Simulation summary

## CoNiW2 (space group No. 12), (010) surface plane, 4.2 Å film
HSE06 results
remark: doubtful: it includes the strain energy of another functional's geometry
surface energy: 2.00 J/m2

## CrRh2Sn (space group No. 139), neutral antisite Rh on the Sn sublattice, 32-atom cell
AM05 results
spin polarisation near the Fermi level: -6.10 %
net spin moment of the cell: 2.21 μB
largest spin moment on one atom: 2.863 μB

## CrCuAl2 (space group P4/mmm), neutral Cu-on-Al antisite, 32-atom cell, from the pure elements
PBEsol results
formation energy: 0.65 eV

## LaNiBi (space group F-43m), (110) surface, 7.0 Å film
r²SCAN results
mean distance to the nearest neighbour: 2.729 Å
distance between the film's outermost nuclei: 4.981 Å
shortest distance between two atoms: 2.597 Å

## S3SnTeZr (space group No. 156), neutral Li interstitial defect, 24-atom cell, from the pure elements
rVV10 results
formation energy: -1.64 eV

## ScAu (space group Pm-3m)
PBEsol results
density of states within about 0.2 eV of the Fermi level: 0.766 states/eV per atom
mean Fermi velocity: 5.172 10⁵ m/s

## germanium diselenide (GeSe2) (space group No. 122), Mg-for-Ge substitution, 1 in 16
PET-OMat-S (machine-learned potential) results
substitution energy: -0.09 eV

## AgCa3Mg2 (space group No. 123), (110) surface plane, 7.9 Å film
PBEsol results
density of states within about 0.2 eV of the Fermi level: 0.882 states/eV per atom

## ordered InP0.4As0.4Sb0.2 (space group No. 8), (010) surface plane, 8.6 Å film
mBEEF results
ionization potential: 5.34 eV

## Al4Ge2RhY (space group No. 166), (11-20) surface plane, 10.2 Å film
optB88-vdW results
work function: 4.40 eV

## Zr5Pb3O (space group P63/mcm), neutral Zr vacancy (17-fold site), 36-atom cell
r²SCAN results
density of states within about 0.4 eV of the Fermi level: 0.506 states/eV per atom

## C4Hf3W (space group No. 12)
PET-OMAD-S (machine-learned potential) results
volume: 11.6 Å³/atom

## titanium orthosilicate (TiSiO4) (space group No. 216), neutral O monovacancy, 24-atom cell, from the pure elements
LDA results
remark: doubtful: it includes the strain energy of another functional's geometry
formation energy: 6.15 eV

## Rb2NiH4, (100) film, about 9 Å thick (on the ordered crystal's own axes), with Cl for the outermost H
HSE06 results
electron affinity: 3.30 eV

## NiCu2Al (space group I-4m2), neutral Cu vacancy (site 1 of 2), 32-atom cell
r²SCAN+rVV10 results
density of states within about 0.4 eV of the Fermi level: 0.394 states/eV per atom

## AlMn2Si (space group No. 139), (100) surface plane, 7.5 Å film
AM05 results
magnetic moment: 1.31 μB/atom

## Fe4NiPt4 (space group No. 139), (100) surface plane, 4.0 Å film
PBEsol+DMFT results
largest lasting moment of a d shell in the paramagnet: 2.779 μB
largest instantaneous moment of a d shell: 2.944 μB

## AlHf2N (space group No. 166), neutral Hf monovacancy, 28-atom cell, from the pure elements
TM results
remark: doubtful: it includes the strain energy of another functional's geometry
formation energy: 3.02 eV

## F2HfO6P2 (space group No. 164)
r²SCAN+D3(BJ) results
volume: 13.2 Å³/atom

## rubidium nickel tribromide (RbNiBr3) (space group No. 194), (10-10) surface plane, 12.5 Å film
WC results
remark: not the ground state
largest spin moment on one atom: 1.376 μB

## Sr7CaSb2As2 (space group Immm), close pair
r²SCAN+SOC results
remark: doubtful: it includes the strain energy of another functional's geometry
interaction energy of the pair (negative for attraction): -0.021 eV

## NbNiSi2 (space group No. 129), (100) surface plane, 7.1 Å film
r²SCAN results
density of states within about 0.2 eV of the Fermi level: 0.732 states/eV per atom
spin polarisation near the Fermi level: -3.09 %
largest spin moment on one atom: 0.064 μB

## S3Sr2Y (space group No. 164), (11-20) surface plane, 8.1 Å film
r²SCAN results
surface energy: 0.99 J/m2

## CsErS2 (space group No. 166), (11-20) surface plane, 8.1 Å film
PBEsol results
largest spin moment on one atom: 2.770 μB

## AlIn2N3 (space group No. 164), (11-20) surface plane, 9.4 Å film
CHGNet 0.3.0 (machine-learned potential) results
surface energy: 0.25 J/m2

## HfSeTe, isolated sheet
PBEsol results
density of states within about 0.4 eV of the Fermi level: 0.200 states/eV per atom

## FeSSe (space group No. 14), Cl-for-S substitution, 1 in 8
r²SCAN results
lattice constant a: 5.825 Å
lattice constant b: 5.605 Å
lattice constant c: 5.816 Å
mean distance from the doped site to its 4 nearest neighbours: 2.401 Å
change in volume per atom: 1.548 %

## CdHgZn2Te4 (space group Cm)
PBEsol results
transverse speed of sound in a polycrystal: 1.659 km/s
elastic Debye temperature: 176.2 K

## V5MoFe2 (space group I4/mmm), W substituting for Mo, 1 in 4
r²SCAN results
lattice constant a: 5.868 Å
lattice constant c: 5.851 Å
mean distance from the doped site to its 8 nearest neighbours: 2.547 Å
change in volume per atom: 0.154 %

## CuMg3Y3Zn2 (space group No. 189), (10-10) surface plane, 12.8 Å film
HISS results
work function: 3.05 eV

## ZrPd4Al3 (space group R-3m)
PET-OMat-S (machine-learned potential) results
volume: 15.8 Å³/atom

## Al2B2N3As (space group Cm)
HSE06 results
remark: doubtful: it includes the strain energy of another functional's geometry
formation energy: -0.62 eV/atom